Compound, Space group, System, Method, Remark, Result
Ba2CaRuSb3, "Pmmm, #47", -, r2SCAN meta-GGA, -, density 6.08 g/cm3; E_hull (compound itself excluded from the hull) 253 meV per atom; cohesive energy 3.65 eV atom⁻¹; electronic DOS g(EF) 0.57 per eV per atom
AlBCo, "Pmmm, #47", -, r2SCAN meta-GGA, -, density 5.48 g/cm3; E_hull (compound itself excluded from the hull) 124 meV per atom; cohesive energy 5.07 eV atom⁻¹; electronic DOS g(EF) 0.24 per eV per atom
B2InZr2, "P-6m2, #187", -, r2SCAN meta-GGA, -, bulk elastic modulus 145 GPa
B2H2O5Sr, "P21, #4", -, r2SCAN+rVV10, -, bulk elastic modulus 90 GPa
Hf2NbO6, "P21/c, #14", -, HSE06 hybrid DFT, -, ΔEf -3.28 eV atom⁻¹
Al2HfSe5, P21/m, -, r2SCAN+rVV10, -, calculated bandgap 0.72 eV
AgAlV2, "P4/mmm, #123", -, r2SCAN meta-GGA, -, ΔEf -0.09 eV atom⁻¹
N6Ti3V2Zn, "Pc, #7", -, r2SCAN meta-GGA, -, maximum on-site magnetic moment 1.38 μB; saturation magnetisation μ_0M_s 0.00 T; energy gain of the FM state over the most stable alternative spin configuration -201 meV per magnetic atom
Hf5Fe2Cu, P4/mmm, -, r2SCAN meta-GGA, -, atomic volume 17.4 A^3/atom
N3Si2Y, "Pnma, #62", -, r2SCAN meta-GGA, -, density 4.07 g/cm3; E_hull (compound itself excluded from the hull) 68 meV per atom; cohesive energy 6.02 eV atom⁻¹
MnNiO6Ti2, "R3, #146", -, r2SCAN+U, -, bulk elastic modulus 188 GPa
AlKSi, "P4/nmm, #129", -, r2SCAN meta-GGA, -, magnetic moment per atom 0.00 Bohr magnetons per atom
Co3Ge2InSc3, "P-62m, #189", -, r2SCAN meta-GGA, -, atomic volume 16.7 A^3/atom
BiTa2S7, Pm, -, r2SCAN+rVV10, -, density 6.02 g/cm3; E_hull (compound itself excluded from the hull) 68 meV per atom; cohesive energy 4.88 eV atom⁻¹; electronic DOS g(EF) 0.14 per eV per atom
In3N4Y, "P-3m1, #164", -, r2SCAN meta-GGA, the magnetic order is undecided, maximum on-site magnetic moment 0.24 μB; saturation magnetisation μ_0M_s 0.01 T; spin polarization ratio at the Fermi energy (absolute value) 62 %; energy gain of the FM state over the most stable alternative spin configuration 0.0 meV per magnetic atom
Co2InZr2, "P4/mbm, #127", (201)-oriented surface, r2SCAN meta-GGA, -, work function φ 4.00 eV